Task: estimate the r²SCAN result for monoclinic ZrNbMo2N4 in P2/m ((001) biaxial strain, ε = -0.75%).
Answer: volume per atom 10.6 Å³ per atom

Q: What does GGA-PBEsol give for D022 TiAl3 in I4/mmm (at 6 GPa)?
A: The ΔV/V0 is -4.763 %.

Q: What does SevenNet-l3i5 (machine-learned potential) give for Hf2V3N5 in R-3m?
A: The volume per atom is 9.9 Å³ per atom.

In experiments on MnSeO4 (α, NiSO4 type, Cmcm), the ordered moment is 4.76 μB (for Mn, 5 K, neutron diffraction).
Task: estimate the PBE+U result for orthorhombic MnSeO4 in Cmcm (FM).
Answer: largest local magnetic moment (spin contribution) 4.123 μ_B